Simulation summary

When a neutral vacancy on the Ge sublattice (V(Ge)) (site 7 of 8) in Sn5Ge8C (space group Cm) (calculated in a cell of 42 atoms) is calculated with r2SCAN meta-GGA, the mean outward shift of the defect site's first shell of neighbours is -0.527 Å and the largest shift of a host atom is 2.148 Å. We ran HSE06 hybrid DFT on the (100) surface of Sr3GeO (space group Pnma) (14.2 Å film) and found that its ionization potential is 1.92 eV.